Calculated properties

r2SCAN predicts that tin substituting for arsenic (next to 6 Sc) in ThSc3As4 [Pm-3m] (Sn doping level: 25%) has a DOS within ~0.4 eV of EF of 0.255 states/eV per atom.
MACE-MPA-0 (machine-learned potential) predicts that Ti3NbN4 [P4/mmm] has a ΔHf of -1.57 eV atom⁻¹.
PBEsol predicts that the (110) surface of LaVN2F2 [Imma] (5.3-Å-thick slab) has an E_vac − E_CBM of 3.76 eV.
PBE predicts that Li4In3GaSe8 [R3m] has a volume per atom of 26.3 Å^3/atom.
PBE gives a sheet of Mo3NbV2S12 a workfunction of 5.99 eV.
PBEsol gives lithium substituting for magnesium in MgLaGa [P31m] (1/9 substitution) a DOS within ~0.4 eV of EF of 0.527 states/eV per atom.
PBE predicts that silicon substituting for arsenic in SrCo2As2 [I4/mmm] (Si doping level: 10%) has a lattice parameter a of 3.993 Å, a lattice constant c of 11.41 Å, an average nearest-neighbor distance at the 4-coordinate dopant site of 2.254 Å and a volumetric strain based on volume per atom of -0.918 %.
PBEsol predicts that the (001) surface of orthorhombic CrB (5.8-Å-thick slab) has a surface energy γ of 4.28 J/m^2.
PBEsol gives Co substituting for Pd in PdTe2 [Pa-3] (1 in 8) an energy of substitution of 0.38 eV.
HSE06@PBE gives a neutral tellurium-on-mercury antisite in Cd2HgZnTe4 [I-4] (40-atom supercell) a calculated largest gap near EF of 1.069 eV and a calculated energy separation between the highest filled and lowest empty states of 1.069 eV.
r²SCAN+rVV10 predicts that the (10-10) surface of MgZnSe2 [R-3m] (7.7 Å film) (remark: doubtful: it includes the strain energy of another functional's geometry) has a surface energy γ of 0.83 J/m^2.
HSE06 predicts that a 2D sheet of ZrTeSe has a valence band maximum below the vacuum level of 5.02 eV.
PBEsol gives bromine substituting for tellurium in a sheet of HfSeTe (1/12 substitution) (remark: doubtful) a workfunction of 4.74 eV.
PBEsol gives the (100) surface of RuCoSi2 [P21] (9.1-Å-thick slab) a workfunction of 4.48 eV.
PBE0@PBE predicts that HfPtSi [F-43m] has a calculated largest gap near EF of 2.158 eV and a calculated energy separation between the highest filled and lowest empty states of 2.158 eV.
PBE gives the (001) surface of Sc2AlN3 [Cmcm] (8.7-Å-thick slab) an E_vac − E_CBM of 2.88 eV.